Computed values

Within r2SCAN+rVV10, trigonal cesium rubidium chloride Cs2RbCl3 (space group P-3m1) is found to have an enthalpy of formation of -2.29 eV per atom. CdTa2O6 (space group P-31m) was studied in r²SCAN, where its enthalpy of formation equals -2.72 eV per atom. Within r²SCAN, orthorhombic sodium iron oxide Na3Fe2O4 (space group C2221) is found to have an enthalpy of formation of -1.56 eV per atom. Within r2SCAN+U, monoclinic cobalt iron oxide CoFe3O6 (space group C2) is found to have an enthalpy of formation of -1.49 eV per atom. Y2ZnGe2 (space group P4/mbm) was studied in PBEsol, where its enthalpy of formation equals -0.79 eV per atom. Within r²SCAN, cubic manganese ruthenium phosphide MnRu2P (space group Fm-3m) is found to have an enthalpy of formation of -0.34 eV per atom. monoclinic CuSe2O5 (space group C2/c) was studied in r2SCAN+rVV10, where its enthalpy of formation equals -0.81 eV per atom. Within r²SCAN, rhombohedral NaSbS2 (space group R-3m) is found to have an enthalpy of formation of -0.75 eV per atom. LiCaF3 (space group Pnma) (no spin) was studied in PBE, where its enthalpy of formation equals -3.48 eV per atom. triclinic PdBrCl (space group P-1) was studied in r2SCAN+rVV10, where its enthalpy of formation equals -0.52 eV per atom. Within r2SCAN+rVV10, rhombohedral Sr2CuO2I (space group R-3m) is found to have an enthalpy of formation of -2.16 eV per atom. Within PBE, orthorhombic yttrium cobalt boride YCo2B6 (space group Cmmm) is found to have an enthalpy of formation of -0.31 eV per atom.